DFT results

HSE06 gives the Hf–O complex (Hf_Si–Oᵢ) in β-Si₃N₄ (spin magnetic moments of 0 and 1 μB in charge states 0 and -1, respectively) (remark: one charge is never the lowest (negative U)) a (−1/0) level relative to the valence band maximum of 2.63 eV and a (−1/0) level's depth below the conduction band minimum of 3.14 eV.
r2SCAN gives wurtzite Zn0.67Mg0.33O with La on 4.17% of the cation sites and compensating vacancies on 2.08% of the cation sites (stress-free, one quasi-random Zn29Mg16La2O48 cell, lowest unconstrained path found for polarization reversal in 48 formula units) (remark: not checked against measurements) a polarisation switching barrier of 45.2 meV per formula unit.
PBEsol on HSE06 geometries predicts that the Y–vacancy complex (YAl–VN) in AlN (charge -2, spin 1/2, about Cs symmetry, nucleus: Al with 4 N at 1.86 to 1.90 Å, 5.3 Å from the atom with the most spin, mean of 2 alike) has an aluminum-27 nuclear quadrupole coupling eQV_zz/h of -2.95 MHz and a net unpaired spin inside the atomic Voronoi polyhedron of 0.013 electrons.
PBEsol on HSE06 geometries gives the Li–Sc complex (LiGa–ScGa) in GaN (charge -1, spin 1/2, about C1 symmetry, nucleus: Ga with 4 N at 1.92 to 1.95 Å, 1.95 Å from the atom with the most spin) a nuclear quadrupole coupling constant (NQCC) of gallium-69 of 9.25 MHz and a net unpaired spin inside the atomic Voronoi polyhedron of 0.000 electrons.
PBEsol predicts that the band of the Si-H stretch of SiH bonded to three Si (3 modes per cell) at the reacting site before the step Si-H* + CoCp2 → Si-C5H5* + CoH(C5H5) on Si(100)-(2×1), with one H on each dimer atom (1.2 nm² cell) (remark: not checked against measurements) has an IR intensity per cell with the field normal to the surface of 41 km/mol.
PBEsol predicts that a kink in the step along [011] on the (100) surface of Al (Fm-3m) (unreconstructed, from the vicinal (11 -2 1) surface with kinks 8.5 Å apart and terraces 10.4 Å wide, for the Al atom with 9 neighbours within 3.41 Å) has an outward displacement from the bulk position normal to the vicinal surface of 0.12 Å and an average bond length change relative to bulk of 1.0 %.
r2SCAN+rVV10 gives cleavage on the (10-10) plane of HfSe2 (P-3m1) (1T polytype, cut between atomic planes 1.08 Å apart, with Se outermost on both sides) an unrelaxed E_sep (opening δ = 1.05 Å) of 1.161 J/m2, an unrelaxed E_sep (opening δ = 1.4 Å) of 1.460 J/m2, an unrelaxed E_sep (opening δ = 1.9 Å) of 1.712 J/m2, an unrelaxed E_sep (opening δ = 2.6 Å) of 1.884 J/m2, an unrelaxed E_sep (opening δ = 3.6 Å) of 1.988 J/m2 and an unrelaxed cleavage energy at full separation of 2.072 J/m2.
ωB97M-V/SMD//B3LYP-D4 gives hydrolysis of the Si–O bond in the SiO₂ cluster model Si(OSiH₃)₂(OH)-OH by H2O in aqueous solution (+3 explicit H2O, pure H2O, associative) (remark: this method missed its lab check) a gas-phase electronic component of the free-energy barrier at 25 °C of 20.5 kJ mol⁻¹, a solvation part of ΔG_act (continuum model, T = 25 °C) of -1.6 kJ mol⁻¹, a ΔZPE‡ at 25 °C of 15.6 kJ mol⁻¹, a thermal enthalpy contribution to the Gibbs free energy of activation at 25 °C of -7.2 kJ mol⁻¹ and a -TΔS term in the Gibbs free energy barrier at 25 °C of 62.6 kJ mol⁻¹.